{"compound": "clean Cu(111) vs. amorphous SiO₂ with 4.1 OH/nm²", "system": "initial uptake of TaCl5 after the inhibitor (dimethylamino)trimethylsilane (100 Pa; a layer with a one-molecule gap in each cell wherever it stays), precursor partial pressure 10 Pa", "method": "transition-state theory on optB88-vdW//r2SCAN+rVV10 (no better than guessing on published processes)", "remark": "r2SCAN+rVV10 missed its lab check on sticking probabilities; first steps on ideal surfaces, not a film's selectivity; one patch of a glass that a learned potential made; the limits are for a further step that takes 1 s or no time; the slab has a lower form; this approach missed its lab check on selectivity", "log10 uptake-rate ratio, Cu(111) over SiO₂, at 250 °C (lower bound)": -1.4, "log10(uptake rate on Cu(111) / uptake rate on SiO₂) at 250 °C, upper limit": 3.4}